Calculated properties

With r2SCAN+rVV10, we obtain for the reaction O-H* + TiBr4 → O-TiBr3* + HBr at a full inhibitor layer of (dimethylamino)trimethylsilane (bound by SiMe3(NMe2) + H* → SiC3H9* + C2H7N; 0.7 per nm²) on methylated amorphous SiO2 with 2.8 Si-CH3/nm² and 1.4 OH/nm² (model of SiOCH) (supercell area of 1.45 nm²) (remark: one patch of a glass that a learned potential made; the slab may have a lower form) a q_B(reacting O, TS) from Bader charge analysis of -1.41 e, a q_B(reacting H, TS) from Bader charge analysis of 0.43 e, a q_B(reacting Ti, TS) from Bader charge analysis of 1.98 e and a q_B(reacting Br, TS) from Bader charge analysis of -0.46 e.
With r2SCAN+rVV10, we obtain for the reaction [C5H13O2Si]* + Ru(tmm)(CO)3 → [C5H13O2Si]Ru(tmm)(CO)2* + CO (Ru(tmm)(CO)3 = tricarbonyl(trimethylenemethane)ruthenium) at a full inhibitor layer of trimethoxy(propyl)silane (bound by Si(nPr)(OMe)3 + H* → SiC5H13O2* + CH4O; 2.5 per nm²) on amorphous HfO2 surface with an OH density of 6.7 nm⁻² (supercell area of 1.19 nm²) (remark: one patch of a glass that a learned potential made) a q_B(reacting O, TS) from Bader charge analysis of -1.39 e, a q_B(reacting Ru, TS) from Bader charge analysis of 0.88 e and a q_B(reacting C, TS) from Bader charge analysis of 1.14 e.